Relaxed structures from a DFT study of HfH(cyclo[CCHCHCHCH])Cl adsorbed on Hf/N-terminated HfN(100)

They can include metastable forms and reference structures, such as a clean host or a free molecule. Learned potentials proposed many of the starting structures, and made any amorphous part.

A slab (C5ClH5Hf41N40), relaxed in rev-vdW-DF2 with the first 40 atoms held:
92
Lattice="10.1277 0 0 0 10.1277 0 0 0 25" pbc="T T F"
N 0.01 0 6
Hf 5.074 0 6
N 3.048 1.013 6
Hf 8.112 1.013 6
Hf 1.023 2.026 6
N 6.087 2.026 6
Hf 4.061 3.038 6
N 9.125 3.038 6
N 2.035 4.051 6
Hf 7.099 4.051 6
Hf 0.01 5.064 6
N 5.074 5.064 6
Hf 3.048 6.077 6
N 8.112 6.077 6
N 1.023 7.089 6
Hf 6.087 7.089 6
N 4.061 8.102 6
Hf 9.125 8.102 6
Hf 2.035 9.115 6
N 7.099 9.115 6
Hf 0.01 0 8.265
N 5.074 0 8.265
Hf 3.048 1.013 8.265
N 8.112 1.013 8.265
N 1.023 2.026 8.265
Hf 6.087 2.026 8.265
N 4.061 3.038 8.265
Hf 9.125 3.038 8.265
Hf 2.035 4.051 8.265
N 7.099 4.051 8.265
N 0.01 5.064 8.265
Hf 5.074 5.064 8.265
N 3.048 6.077 8.265
Hf 8.112 6.077 8.265
Hf 1.023 7.089 8.265
N 6.087 7.089 8.265
Hf 4.061 8.102 8.265
N 9.125 8.102 8.265
N 2.035 9.115 8.265
Hf 7.099 9.115 8.265
Hf 5.076 0 10.516
Hf 8.124 1.033 10.518
Hf 1.004 2.054 10.517
Hf 4.057 3.045 10.516
Hf 7.132 4.052 10.528
Hf 3.03 6.071 10.521
Hf 6.099 7.078 10.515
Hf 9.133 8.072 10.525
Hf 2.025 9.098 10.524
N 0.009 -0.001 10.562
N 3.039 1.012 10.559
N 6.089 2.029 10.558
N 9.128 3.037 10.558
N 2.031 4.057 10.593
Hf 0.008 5.055 10.643
N 5.077 5.063 10.567
N 8.115 6.07 10.559
N 1.022 7.082 10.553
N 4.065 8.098 10.552
N 7.106 9.116 10.556
Hf 3.062 0.997 12.697
Hf 6.072 2.017 12.702
Hf 5.077 5.062 12.707
Hf 4.073 8.103 12.696
Hf 7.094 9.123 12.697
Hf 0.014 10.118 12.701
N 8.097 0.98 12.8
N 1.04 2.002 12.777
Hf 2.084 4.035 12.805
N 7.084 4.032 12.813
N 3.081 6.085 12.796
Hf 8.077 6.102 12.807
Hf 1.062 7.142 12.801
N 6.082 7.09 12.843
N 9.124 8.127 12.802
N 2.056 9.15 12.811
N 5.078 10.123 12.846
N 4.069 3.034 12.859
Hf 9.096 2.968 12.912
N 0.008 5.066 12.856
H 8.438 5.957 14.784
Hf 0.032 5.125 15.038
C 9.349 2.942 15.197
H 1.401 2.375 15.388
Cl 1.202 7.261 15.475
C 0.55 2.921 15.792
H 7.505 3.925 16.024
C 8.558 3.677 16.151
C 0.552 3.654 17.018
C 9.359 4.12 17.24
H 1.403 3.814 17.679
H 9.027 4.716 18.088

A slab (C5ClH5Hf41N40), relaxed in rev-vdW-DF2 with the first 40 atoms held:
92
Lattice="10.1277 0 0 0 10.1277 0 0 0 25" pbc="T T F"
N 0.01 0 6
Hf 5.074 0 6
N 3.048 1.013 6
Hf 8.112 1.013 6
Hf 1.023 2.026 6
N 6.087 2.026 6
Hf 4.061 3.038 6
N 9.125 3.038 6
N 2.035 4.051 6
Hf 7.099 4.051 6
Hf 0.01 5.064 6
N 5.074 5.064 6
Hf 3.048 6.077 6
N 8.112 6.077 6
N 1.023 7.089 6
Hf 6.087 7.089 6
N 4.061 8.102 6
Hf 9.125 8.102 6
Hf 2.035 9.115 6
N 7.099 9.115 6
Hf 0.01 0 8.265
N 5.074 0 8.265
Hf 3.048 1.013 8.265
N 8.112 1.013 8.265
N 1.023 2.026 8.265
Hf 6.087 2.026 8.265
N 4.061 3.038 8.265
Hf 9.125 3.038 8.265
Hf 2.035 4.051 8.265
N 7.099 4.051 8.265
N 0.01 5.064 8.265
Hf 5.074 5.064 8.265
N 3.048 6.077 8.265
Hf 8.112 6.077 8.265
Hf 1.023 7.089 8.265
N 6.087 7.089 8.265
Hf 4.061 8.102 8.265
N 9.125 8.102 8.265
N 2.035 9.115 8.265
Hf 7.099 9.115 8.265
Hf 8.113 1.016 10.521
Hf 1.024 2.032 10.517
Hf 4.065 3.074 10.504
Hf 7.082 4.068 10.517
Hf 0.03 5.074 10.526
Hf 6.063 7.072 10.529
Hf 9.137 8.093 10.524
Hf 2.035 9.077 10.522
Hf 5.064 10.11 10.516
N 3.048 1.016 10.552
N 6.078 2.025 10.564
N 9.121 3.049 10.56
N 2.037 4.058 10.586
N 5.075 5.066 10.578
Hf 3.064 6.08 10.636
N 8.109 6.076 10.568
N 1.027 7.08 10.557
N 4.063 8.098 10.555
N 7.102 9.11 10.561
N 0.013 10.123 10.555
Hf 0.003 0.014 12.7
Hf 3.048 0.999 12.679
Hf 6.095 2.015 12.701
N 4.061 3.005 12.715
Hf 9.116 3.03 12.699
Hf 8.112 6.077 12.708
Hf 7.106 9.123 12.701
N 5.086 0.037 12.791
N 1.022 2.016 12.847
Hf 2.024 4.013 12.798
N 7.123 4.041 12.822
N 10.105 5.045 12.798
N 3.043 6.078 12.842
Hf 0.972 7.103 12.824
N 6.113 7.089 12.819
N 9.106 8.112 12.842
Hf 4.084 8.152 12.809
N 2.02 9.148 12.786
N 8.109 1.012 12.853
Hf 5.103 5.024 12.945
H 2.795 3.073 14.853
H 1.124 6.843 14.861
Hf 3 6.267 15.006
C 4.538 4.531 15.149
C 3.185 3.969 15.364
Cl 4.103 8.444 15.422
C 4.776 5.275 16.357
H 5.662 5.885 16.539
C 2.66 4.425 16.627
H 1.699 4.156 17.062
C 3.658 5.22 17.236
H 3.566 5.727 18.196
